[DFT (PBEsol)] Co (P6_3/mmc), freestanding (0001) thin film (t = 0.79 nm), 4 atomic layers, with 9.6 H atoms/nm² adsorbed in an ordered layer on the top face (remark: not checked against measurements): E_ads per H atom (vs. ½ H2, negative = exothermic, ZPE excluded) = -0.71 eV